r²SCAN+rVV10 predicts that C5FeO5 (space group C2/c) ((100) plane strained biaxially by +2.4%) (remark: doubtful) has a hole effective mass mh* harmonically averaged over directions of 6.455 m_e. rVV10 predicts that C4H6N6Se3 (space group C2/c) has a hole effective mass mh* harmonically averaged over directions of 1.474 m_e. r²SCAN gives Li2Si3O7 (space group Pbcm) (+0.8% uniaxial strain along [100]) (remark: doubtful) a hole effective mass mh* harmonically averaged over directions of 4.534 m_e. GGA-PBEsol gives LiAg2MoO3F3 (space group R3) (remark: doubtful) a hole effective mass mh* harmonically averaged over directions of 5.088 m_e. AK13 gives Mg2CuGaSe4 (space group Ama2) (remark: doubtful) a hole effective mass mh* harmonically averaged over directions of 1.473 m_e. r²SCAN+D3(BJ)-ATM predicts that C26H16O2 (space group P21/c) ((010) plane strained biaxially by +3%) has a hole effective mass mh* harmonically averaged over directions of 2.307 m_e, a strain energy of 0.745 meV/atom and an average in-plane stress (tensile positive) of 0.354 GPa. r²SCAN predicts that AlIn5P4Sb2 (space group Cm) has a hole effective mass mh* harmonically averaged over directions of 0.141 m_e. SCAN predicts that ordered Ba0.25Sr0.25Ca0.5Se2 (space group P422) has a hole effective mass mh* harmonically averaged over directions of 0.440 m_e. LDA gives ordered Cd0.5Zn0.5S (space group P3m1) (+2% equibiaxial strain in (0001), other strain components zero) a hole effective mass mh* harmonically averaged over directions of 0.417 m_e, a strain energy of 8.186 meV/atom and an average in-plane stress (tensile positive) of 2.933 GPa. Experiment gives unstrained ZnTe (zincblende, F-43m) a hole mass of 0.65 m_e (300 K). N12 gives wurtzite ZnTe (-2.4% equibiaxial strain in (10-10), other strain components zero) a hole effective mass mh* harmonically averaged over directions of 0.268 m_e, a strain energy of 13.01 meV/atom and an average in-plane stress (tensile positive) of -3.063 GPa. rVV10 predicts that C4H8N10O8 (space group P-1) (remark: doubtful) has a hole effective mass mh* harmonically averaged over directions of 5.130 m_e. TASK gives Na2MgTiS4 (space group I-42m) a hole effective mass mh* harmonically averaged over directions of 0.933 m_e. r²SCAN gives GaAl4AsSb4 (space group Imm2) (at 1 GPa) a hole effective mass mh* harmonically averaged over directions of 0.191 m_e. SCAN+rVV10 gives C2H6Zn (space group P21/c) (remark: doubtful) a hole effective mass mh* harmonically averaged over directions of 2.462 m_e. r²SCAN predicts that ordered Ga0.5Al1.5BN3 (space group P3m1) has a hole effective mass mh* harmonically averaged over directions of 0.804 m_e. r²SCAN+rVV10 gives Cs3SO4Br (space group P-43m) (remark: doubtful) a hole effective mass mh* harmonically averaged over directions of 6.750 m_e.